Computed values

Within HSE06 ΔSCF on r²SCAN+rVV10 geometries, an N atom (in C9H23HfN3; bonded to 2 C and Hf) of the adsorbed product of the step O-Hf(NEtMe)3* + H → O-Hf(NEtMe)2(NMeCHMe)* + H2 (earlier: Hf(NEtMe)4 binds at O-H and loses NEtMe as HNEtMe) on low-cristobalite SiO2 (101) facet terminated by single silanols at 4.9/nm² (adsorbed at an areal density of 0.61/nm²) (remark: its lab check passed, but had no case like this; the product may have lower forms) is found to have a BE(N 1s) relative to E_vac of the surface prior to adsorption (single-line experimental calibration) of 402.69 eV. An In atom (bonded to 5 O; 2.64 Å from the defect) at an O vacancy holding one H (charge +1; as H on metal; the missing O was bonded to 2 In and 2 Zn; nearest metals Zn at 1.8 Å, Zn at 1.8 Å, In at 2.6 Å, In at 2.7 Å and Ga at 2.8 Å) in amorphous InGaZnO4 (cooled at 270 K/ps) was studied in DFT (r2SCAN) (remark: such values missed their lab check, which had only other elements; a learned potential made the glass), where its ¹¹⁵In NQCC (C_Q) equals 295 MHz and its quadrupolar asymmetry parameter ηQ equals 0.68.